| Formula | System | Method | Remark | Result |
|---|---|---|---|---|
| hydroxylated rutile SnO2(110), with 4.7 terminal OH and 4.7 bridging OH per nm² | reaction O-H* + O-GaMe2* → (O)2GaMe* + CH4 (later ligand exchange; following O-H* + GaMe3 → O-GaMe2* + CH4; the grafted Ga is bonded to one O and one OH of the surface), 1.29 nm² cell | ωB97M-V//r2SCAN+rVV10 | r2SCAN+rVV10 missed its lab check on barriers; other bonds change too; sensitive to the slab's thickness | activation barrier 1.48 eV; reverse barrier (from the adsorbed products) 0.76 eV |
| amorphous SiO2 with a surface OH density of 4.1 nm⁻² | etch step (*O)3SiCl + HCl(g) → (*O)2SiCl2 + *OH (HCl breaking the Si-O back bond), at the silicon atom originally bound to oxygen at 1.61, 1.62 and 1.64 Å and to chlorine at 2.04 Å, with the 1.64 Å bond being cleaved, 1.45 nm² slab model | r2SCAN+rVV10 | this method missed its lab check on barriers; one patch of a glass that a learned potential made; one site of one small amorphous model; the reference surface relaxed to a lower form; the surface is metastable, as it has a lower form | activation barrier (from the adsorbed state) 1.32 eV; transition-state energy (relative to the separated reactants) 0.86 eV; reverse barrier 1.49 eV |
| amorphous Si3N4 with 4.3 NH2 and 4.3 NH per 100 Å² of surface | reaction N-H* + Hf(NEtMe)4 → N-Hf(NEtMe)3* + HNEtMe (Hf(NEtMe)4 = tetrakis(ethylmethylamido)hafnium) at a full inhibitor layer of acetic acid (bound by AcOH + NH2* → C2H3O2* + NH3; 4.3 per nm²), slab cell with a surface area of 1.16 nm² | rev-vdW-DF2//r2SCAN+rVV10 | not checked against measurements; crowded by its periodic images; its edge-sharing tetrahedra may be unusually reactive; one patch of a glass that a learned potential made; the slab has a lower form | activation barrier (from the adsorbed state) 1.99 eV |
| amorphous Si2N2O with surface coverages of 1.7 nm⁻² for NH2, 3.4 nm⁻² for OH and 3.4 nm⁻² for NH | reaction N-H* + SiCl4 → N-SiCl3* + HCl, slab cell with a surface area of 1.18 nm² | HSE06-D3(BJ)//r2SCAN+rVV10 | r2SCAN+rVV10 missed its lab check on barriers; its edge-sharing tetrahedra may be unusually reactive; one patch of a glass that a learned potential made; the slab has a lower form | activation barrier (from the adsorbed state) 0.51 eV; transition-state energy (relative to the separated reactants) -0.05 eV |
| GaN(10-10), with one NH2 on each top Ga and one H on each top N | reaction N-GaMe2* + NH2 → N-GaMe(CH2)* + NH3 (hydrogen abstraction by a radical; following N-H* + GaMe3 → N-GaMe2* + CH4; the grafted Ga is bonded to one N and one NH2 of the surface), 0.99 nm² cell | r2SCAN+rVV10 | not checked against measurements | activation barrier (from the adsorbed state) 0.17 eV; transition-state energy (relative to the separated reactants) -0.06 eV; reverse barrier (from the adsorbed products) 0.66 eV; overall barrier (largest rise from any state to a later one, desorption included) 0.33 eV |
| amorphous WO3, OH coverage 4.1 nm⁻² (native WOx model) | reaction C2H5O* → C2H4O + H* at a full inhibitor layer of ethanol (bound by EtOH + OH* → C2H5O* + H2O; 3.4 per nm²), slab cell with a surface area of 1.46 nm² | r2SCAN+rVV10 | this method missed its lab check on layers' densities and losses; may be too low, as electrons probably enter the slab's coarsely sampled conduction band; one patch of a glass that a learned potential made | activation barrier 2.19 eV; reaction energy (to the adsorbed products) 2.05 eV; reaction energy (to the separated products) 3.06 eV; desorption energy of the gaseous product 1.01 eV |
| otherwise H-terminated Si(110) | reaction H2S(g) → SH* + H* (dissociative adsorption) at two bonded surface atoms (bare Si and bare Si), lateral cell area of 1.25 nm² | HSE06-D3(BJ)//r2SCAN+rVV10 | r2SCAN+rVV10 missed its lab check on barriers | activation barrier (from the adsorbed state) 0.20 eV; transition-state energy (relative to the separated reactants) -0.77 eV; reverse barrier 2.03 eV |
| otherwise H-covered Si(110) | reaction Ge2H6(g) → GeH3* + GeH3* (dissociative adsorption) at two bonded surface atoms (bare Ge and bare Ge), 1.25 nm² cell | HSE06-D3(BJ)//r2SCAN+rVV10 with a ωB97M-V cluster correction | r2SCAN+rVV10 missed its lab check on barriers | activation barrier (from the adsorbed state) 0.89 eV; transition-state energy (relative to the separated reactants) 0.35 eV; overall barrier (largest rise from any state to a later one) 0.89 eV |
| Ge(100)-(2×1):OH,H with one OH and one H per dimer and the OH groups aligned along one side of the row | reaction O-H* + MoO2Cl2 → O-MoO2Cl* + HCl (first ligand exchange), lateral cell area of 1.28 nm² | HSE06-D3(BJ)//r2SCAN+rVV10 with a CCSD(T) cluster correction | r2SCAN+rVV10 missed its lab check on barriers | activation barrier (from the adsorbed state) 0.68 eV; reverse barrier (from the adsorbed products) 0.21 eV; overall barrier (largest rise from any state to a later one, desorption included) 0.70 eV |
| α-AlF3(01-12) plus one AlF3 unit | ligand transfer F* + Si(CH3)4 → CH3* + SiF(CH3)3, which hands CH3 to the added Al atom (originally bonded to 5 F), A = 1.92 nm² per surface cell | HSE06-D3(BJ)//r2SCAN+rVV10 | r2SCAN+rVV10 missed its lab check on barriers; a higher saddle may lie on the way; the barrier may be largely the molecule's release from another site | activation barrier (from the adsorbed state) 1.55 eV; transition-state energy (relative to the separated reactants) 0.67 eV; reverse barrier (from the adsorbed products) 1.69 eV |
| hydrogenated amorphous silicon carbide (SiC:H) with 42% H (modelled as Si40C44H60) | reaction Si-CH3 + NH3 → Si-NH2 + CH4 of one molecule with one Si-CH3 bond, at the bond with the lowest transition state found | r2SCAN on r2SCAN+rVV10 geometries | barely checked against measurements; the glass is a bond-switching model; probably about 0.2 eV too low, to judge by coupled cluster on molecules | activation barrier (from the molecule's lowest state beside the bond) 2.03 eV |
| amorphous Al2O3 with 7.2 OH/nm² | reaction C5H15N2OSi* + H* → C5H16N2OSi at a full inhibitor layer of tris(dimethylamino)(methyl)silane (bound by SiMe(NMe2)3 + H* → SiC5H15N2* + C2H7N; 1.8 per nm²), slab cell with a surface area of 1.11 nm² | rev-vdW-DF2//r2SCAN+rVV10 | r2SCAN+rVV10 missed its lab check on layers' densities and losses; one patch of a glass that a learned potential made; the slab has a lower form | activation barrier 0.67 eV; reaction energy (to the adsorbed products) 0.57 eV; reaction energy (to the separated products) 1.65 eV; desorption energy of the gaseous product 1.08 eV |